[MACE-MPA-0 (machine-learned potential)] BiTeI, sheet, +1% biaxial strain in its plane (remark: without LO-TO splitting): highest-frequency Γ mode without LO–TO splitting = 150 cm⁻¹
[WC] tetragonal Al3P2As (I-4m2) (remark: without LO-TO splitting): highest-frequency Γ mode without LO–TO splitting = 437 cm⁻¹